## diamond cubic Si, palladium at a substitutional site, charge +1, spin 1/2, about C3v symmetry, nucleus: Si with 4 Si at 2.34 to 2.35 Å, 2.34 Å from the atom with the most spin, mean of 3 alike
HSE06 hybrid DFT results
remark: the isotropic part lacks core polarization
²⁹Si principal hyperfine coupling constant (smallest in magnitude): 0.83 MHz
²⁹Si principal hyperfine coupling constant (intermediate in magnitude): 5.00 MHz
largest-magnitude principal component of A(²⁹Si): 6.41 MHz

## neutral V atom interacting with a neutral Zn atom in vacuum, lowest electronic state found, head-on collision, by centre-of-mass energy
scalar-relativistic CCSD(T) results
remark: not checked against measurements
distance of closest approach at 1000 eV: 0.523 Å
distance of closest approach at 3000 eV: 0.3648 Å

## otherwise clean Si(001)-2×1, with one Ga atom in the nearest like top site that isn't bonded to the site, reaction H* + H* → H2(g) (recombinative desorption) at the two atoms of one dimer (Si-H and Si-H), 2.36 nm² cell
transition-state theory on r2SCAN+rVV10 results
remark: this method missed its lab check on barriers
log k (base 10, s⁻¹), 400 °C: -5.2
log k (base 10, s⁻¹), 600 °C: -0.9
log k (base 10, s⁻¹), 800 °C: 1.8
log k (base 10, s⁻¹), 1000 °C: 3.6

## gas-phase dissociative electron attachment e⁻ + Co(CO)2(NO)(CNMe) → Co(CO)2(NO)⁻ + CNMe, CNMe: methyl isocyanide
PBE0-D3(BJ)//ωB97X-D3(BJ) results
remark: not checked against measurements
reaction threshold energy from thermochemistry at 0 K: -0.16 eV

## ScAl₃ (Pm3̄m, No. 221), vacancy-mediated silicon diffusion, on Al's site, paired with a vacancy of Al
r2SCAN meta-GGA results
remark: not checked against measurements
solute–vacancy binding energy (positive = attractive): 0.21 eV

## CH₂CHCHCO adsorbed on the Ir (211) facet
rev-vdW-DF2 results
shortest C–Ir bond length between adsorbate and surface: 2.04 Å
maximum C–H bond distance in the adsorbate: 1.10 Å
longest C-C bond length in the adsorbate: 1.51 Å
r(C–O) within the adsorbate: 1.21 Å

## silanol-terminated SiO₂(101) in the α-cristobalite structure, α_OH = 4.9 OH/nm² (single silanols only), reaction O-Hf(C5H5)(NMe2)2* + OH → O-Hf(C5H5)(NMe2)(OH)* + NMe2 (ligand's substitution by a radical; following O-H* + HfCp(NMe2)3 → O-Hf(C5H5)(NMe2)2* + HNMe2; the grafted Hf is bonded to one O of the surface), 1.63 nm² cell
r2SCAN+rVV10 results
difference in zero-point energy between the separated products and the separated reactants (products minus reactants): 0.00 eV

## clean (001) surface of monoclinic HfO₂, ordered monolayer of the amine C6H7N (R-NH2 → RNH2*, R = phenyl), 2.53 molecules per nm², 2 per cell
rev-vdW-DF2 results
remark: includes a rearrangement of the surface
average number of molecule–surface bonds: 1.5 per molecule
avg. bond length, adsorbate N to substrate Hf: 2.34 Å
length of the bond between the molecule's carbon atom and the surface hafnium atom: 2.97 Å

## Si substituting for one Cu atom at a depth of 1.2 Å in Cu(110)
rev-vdW-DF2 results
vertical position of Si above the clean surface's outermost atoms: -1.04 Å
deviation of the silicon atom from the regular lattice position: 0.12 Å
nearest-neighbor Si–Cu distance: 2.43 Å
partial charge on Si from Bader analysis: 0.17 e
maximum relaxation distance of any host atom: 0.05 Å

## bare noncrystalline Al₂O₃, MoOCl4 adsorbed, 1.11 nm² cell
transition-state theory on rev-vdW-DF2//r2SCAN+rVV10 results
remark: this method missed its lab check on desorption; one patch of a glass that a learned potential made; the adsorbed molecule has a nearly broken bond
activation energy of non-dissociative desorption at 250 °C (Arrhenius): 1.95 eV
base-10 logarithm of the rate constant for desorption of the intact molecule in s⁻¹ at 150 °C: -5.6
base-10 logarithm of the rate constant for desorption of the intact molecule in s⁻¹ at 250 °C: -1.1
base-10 logarithm of the rate constant for desorption of the intact molecule in s⁻¹ at 350 °C: 1.9
base-10 logarithm of the rate constant for desorption of the intact molecule in s⁻¹ at 450 °C: 4.0

## β-Ga2O3 (C2/m), Mn on Ga's site, charge +1, spin 3/2, on the Ga site with 6 O at a mean 2.00 Å, about Cs symmetry, nucleus: Ga with 6 O at 1.92 to 2.13 Å, 3.1 Å from the atom with the most spin, mean of 2 alike
HSE06 hybrid DFT results
remark: the isotropic part lacks core polarization
principal value of A(⁶⁹Ga) closest to zero: 10.0 MHz
⁶⁹Ga principal hyperfine coupling constant (second largest in magnitude): 10.2 MHz
largest-magnitude principal value of the ⁶⁹Ga hyperfine tensor: 13.1 MHz

## gas-phase dissociative ionization e⁻ + Co(allyl)(CO) → Co(allyl) + CO⁺ + 2 e⁻
CCSD(T)//ωB97X-D3(BJ) results
remark: not checked against measurements
reaction threshold energy from thermochemistry at 0 K: 16.01 eV